First-principles data

optB88-vdW gives GaScAl2N4 in Pm (remark: doubtful: it includes the strain energy of another functional's geometry) a formation energy referenced to the Pm phases of GaAl3N4 and GaSc3N4 of 61.07 meV/atom.
optB88-vdW gives ordered Ga0.25Sc0.5Al0.25N in Pm (remark: doubtful: it includes the strain energy of another functional's geometry) a formation energy referenced to the Pm phases of GaAl3N4 and GaSc3N4 of 62.66 meV/atom.